## MgBe$_2$As$_2$ (space group No. 164)
DFT (r2SCAN) results
volumetric mass density: 4.02 g/cm³
signed distance to the hull of all other phases (positive above): -64 meV atom⁻¹
cohesive energy E$_c$: 3.45 eV atom⁻¹

## WReC (space group P3m1)
DFT (r2SCAN) results
volumetric mass density: 17.52 g/cm³
signed distance to the hull of all other phases (positive above): 419 meV atom⁻¹
cohesive energy E$_c$: 7.41 eV atom⁻¹
N(E$_F$): 0.60 per eV per atom

## NBrO$_3$ (space group No. 5)
r2SCAN+D4 results
volumetric mass density: 2.85 g/cm³
signed distance to the hull of all other phases (positive above): 123 meV atom⁻¹

## CsPbBiS$_3$ (space group No. 11)
r2SCAN+rVV10 results
volumetric mass density: 6.15 g/cm³
signed distance to the hull of all other phases (positive above): 2 meV atom⁻¹
cohesive energy E$_c$: 3.46 eV atom⁻¹

## Rb2AgCl (space group Cmcm)
DFT (r2SCAN) results
volumetric mass density: 3.37 g/cm³
signed distance to the hull of all other phases (positive above): 61 meV atom⁻¹
cohesive energy E$_c$: 2.47 eV atom⁻¹
N(E$_F$): 0.13 per eV per atom

## Na$_4$Pt$_3$ (space group No. 123)
DFT (PBEsol) results
volumetric mass density: 8.12 g/cm³
N(E$_F$): 0.27 per eV per atom

## Na2NiF5 (space group P4/m)
r2SCAN+U results
volumetric mass density: 2.99 g/cm³
signed distance to the hull of all other phases (positive above): 81 meV atom⁻¹

## Cs$_3$CuGe$_4$ (space group No. 63)
DFT (r2SCAN) results
volumetric mass density: 4.37 g/cm³
signed distance to the hull of all other phases (positive above): 97 meV atom⁻¹
cohesive energy E$_c$: 2.85 eV atom⁻¹

## ThIrSi$_3$ (space group No. 107)
r2SCAN+rVV10 results
volumetric mass density: 9.61 g/cm³
signed distance to the hull of all other phases (positive above): -23 meV atom⁻¹
cohesive energy E$_c$: 6.54 eV atom⁻¹
N(E$_F$): 0.36 per eV per atom

## filled skutterudite ThPt$_4$Ge$_{12}$
DFT (r2SCAN) results
volumetric mass density: 9.74 g/cm³
signed distance to the hull of all other phases (positive above): 17 meV atom⁻¹
cohesive energy E$_c$: 4.82 eV atom⁻¹
N(E$_F$): 0.41 per eV per atom

## RbZn$_2$Cl$_5$ (space group No. 157)
r2SCAN+rVV10 results
volumetric mass density: 3.14 g/cm³
signed distance to the hull of all other phases (positive above): 5 meV atom⁻¹
cohesive energy E$_c$: 3.01 eV atom⁻¹

## LaOsC (space group No. 123), no spin
r2SCAN+rVV10 results
volumetric mass density: 9.98 g/cm³
cohesive energy E$_c$: 6.92 eV atom⁻¹
N(E$_F$): 0.562 per eV per atom